First-principles data

| Crystal | Symmetry | Theory | Field gradient Vzz (Ti) [×10²¹ V/m²] | Field gradient's asymmetry (Ti) | Quadrupole coupling size (Ti) [MHz] | Highest NQR line (Ti) [MHz] | Field gradient Vzz (Nb) [×10²¹ V/m²] | Field gradient's asymmetry (Nb) |
|---|---|---|---|---|---|---|---|---|
| monoclinic TiNb2Te6 | C2/m, no. 12 | r²SCAN+rVV10 | -3.28 | 0.53 | 19.6 | 4.08 | -7.04 | 0.39 |